According to PBE0-D3(BJ)//ωB97X-D3(BJ), the gas-phase ion-pair formation e⁻ + GeEt2 → GeEt⁺ + C2H5⁻ + e⁻ (remark: not checked against measurements) has a thermodynamic energy threshold E_thr at 0 K of 9.67 eV. According to r2SCAN-D4//ωB97X-D3(BJ), the gas-phase dissociative ionization e⁻ + WCp2H → WCpH⁺ + Cp + 2 e⁻ (remark: not checked against measurements) has a thermodynamic energy threshold E_thr at 0 K of 11.51 eV. At the optB88-vdW//rev-vdW-DF2 level, *CHOH → *CH + *OH on the Si-terminated (112) facet of tetragonal-phase MoSi2 (remark: the same calculation in rev-vdW-DF2 missed its lab check; the surface itself rearranges) shows an activation barrier relative to the adsorbed reactant of 0.57 eV. At the transition-state theory on ωB97M-V//PBE0-D3(BJ) level, the gas-phase reaction Sn(iPr)(NMe2)3 + HF → SnF(NMe2)3 + C3H8 (remark: not checked against measurements; the barrier from the reactants' complex may be much higher) shows a log10(k′/s⁻¹), with k′ the pseudo-first-order rate constant at 100 Pa co-reactant and 200 °C of -7.5, a log10(k′/s⁻¹), with k′ the pseudo-first-order rate constant at 100 Pa co-reactant and 300 °C of -5.7 and a log10(k′/s⁻¹), with k′ the pseudo-first-order rate constant at 100 Pa co-reactant and 400 °C of -4.4. According to transition-state theory on ωB97M-V//r2SCAN+rVV10, the reaction SiH3Me → SiH2Me* + H* (opening one of the surface's Si-Si bonds; SiH3Me = methylsilane) on Si(110) at 1 ML H coverage (one H on every top-layer Si) (1.25 nm² periodic slab, gas held at 10 Pa) (remark: r2SCAN+rVV10 missed its lab check on sticking probabilities; with estimated vibrations) has a log10 of the forward rate constant from the adsorbed state (s⁻¹) at 250 °C of -16.3. According to r2SCAN+rVV10, perovskite SrTiO3 ((001) film at -1% biaxial strain, space group I4cm) (remark: not checked against measurements) has a relative contribution of O orbitals to the VB edge of 0.98 and a proportion of the conduction band edge derived from titanium states of 0.95. According to rev-vdW-DF2, CH3CH(CH3)NCCHNC(CH3)CH3 adsorbed on Co/Si-terminated CoSi(100) (remark: this method missed its lab check) has an adsorption energy (negative values indicate binding) of -3.63 eV and a formation energy referenced to gas-phase CH4, NH3 and H2 of 6.21 eV. According to CCSD(T)-corrected RPA+rSE//r2SCAN+rVV10, H2S adsorbed on bare β-Si3N4(0001) (coverage 0.67 per nm², intact) (remark: not checked against measurements; the surface is metastable, as it has a lower form; at best metastable, as a reacted form is lower in r2SCAN+rVV10) has an E_ads (negative for stable adsorption) of -1.46 eV. According to ωB97M-V//ωB97X-D3(BJ), the gas-phase dissociation MoO2Cl(OEt) → MoO2(OEt) + Cl (remark: not checked against measurements) has a bond dissociation energy (BDE) at 0 K of 4.20 eV. According to detailed balance with unit sticking on r2SCAN+rVV10//rev-vdW-DF2, Al(N(CH3)2)2Cp adsorbed on Al-terminated Al3Ta(110) (remark: the same calculation in rev-vdW-DF2 missed its lab check on binding energies) has a log10 of the thermal desorption rate constant k_des in s⁻¹ at 200 °C of -12.4, a log10 of the thermal desorption rate constant k_des in s⁻¹ at 300 °C of -6.6 and a log10 of the thermal desorption rate constant k_des in s⁻¹ at 400 °C of -2.5. At the HSE06 on r2SCAN geometries level, heavily P-doped 4H-SiC (P6_3mc) with 2.78% substitution on the Si sublattice (1.3×10²¹ cm⁻³) (r2SCAN cell dimensions of the dopant-free crystal, periodic neutral dopants, k site 4-fold coordinated by C, local point group 3m, spin-orbit effects excluded) (remark: this method missed its lab check; another form is close in energy, and other methods may prefer it) shows an optical effective mass for E ∥ c (pure host, rigid bands, equal electron count) of 0.695 m_e and a basal-plane (⊥ c) electron conductivity mass of the pristine host under equivalent rigid-band n-type doping of 0.365 m_e. At the PBE0-D3(BJ) level, the gas-phase reaction cyclo[C(CH3)(SiI3)CHCHCHCH] → cyclo[C(CH2)CHCHCHCH] + SiHI3 (remark: not checked against measurements) shows a heat of reaction, ΔH, at 298 K of 148.4 kJ/mol and a reaction entropy at 298 K and 1 bar of 177 J/(mol K).